DFT results

Sn<sub>2</sub>Te<sub>5</sub>(010) in C2/m, 8.6 Å film; PET-MAD-S 1.6 (machine-learned potential); surface energy per unit area 0.30 J/m^2
CrNi<sub>2</sub>(001) in I4/mmm, 5.3 Å film; r2SCAN+rVV10 (remark: doubtful: it includes the strain energy of another functional's geometry); surface energy per unit area 2.76 J/m^2
CaNiPN(100) in P4/nmm, 7.2 Å film; r2SCAN+rVV10; surface energy per unit area 1.62 J/m^2
Sc<sub>3</sub>GeTe<sub>2</sub>(001) in Fddd, 18.0 Å film; DFT-HSE06 (remark: doubtful: it includes the strain energy of another functional's geometry); surface energy per unit area 1.39 J/m^2
Ti2Ni2GeSi in Pmc21, (010) surface, 14.0 Å film; r2SCAN+rVV10; surface energy per unit area 2.74 J/m^2
VPd(110) in Pnma, 5.9 Å film; MEAM (force field); surface energy per unit area 2.34 J/m^2
Ag2TlAsS4 in I222, (010) surface, 10.1 Å film; PET-MAD-S 1.6 (machine-learned potential); surface energy per unit area 0.18 J/m^2
BaCaGa(101) in P4/nmm, 8.6 Å film; MACE-MPA-0 (machine-learned potential); surface energy per unit area 0.41 J/m^2
ScSbTe<sub>3</sub>(010) in Pnma, 4.2 Å film; WC (remark: doubtful: it includes the strain energy of another functional's geometry); surface energy per unit area 0.37 J/m^2
LaNiO<sub>3</sub>(010) in C2/c, 8.2 Å film; SevenNet-0 (machine-learned potential) (remark: doubtful); surface energy per unit area 0.93 J/m^2
GdHg(110) in Pm-3m, 15.7 Å film; CHGNet 0.3.0 (machine-learned potential); surface energy per unit area 0.45 J/m^2
MoCoNi2 in Cmcm, (001) surface, 8.3 Å film; TM (remark: doubtful: it includes the strain energy of another functional's geometry); surface energy per unit area 2.88 J/m^2
Ti2TaNbN4 in I4/mmm, (100) surface, 10.8 Å film; DFT-HSE06 (remark: doubtful: it includes the strain energy of another functional's geometry); surface energy per unit area 1.29 J/m^2
KZrF<sub>5</sub>(001) in Immm, 9.1 Å film; r2SCAN+D3(BJ)-ATM; surface energy per unit area 0.21 J/m^2
Y<sub>3</sub>Rh<sub>2</sub>PdIn<sub>3</sub>(10-10) in P-62m, 6.5 Å film; DFT-r2SCAN; surface energy per unit area 1.36 J/m^2
ScMnGe(001) in I4/mmm, 13.4 Å film; DFT-HSE06 (remark: doubtful: it includes the strain energy of another functional's geometry); surface energy per unit area 1.18 J/m^2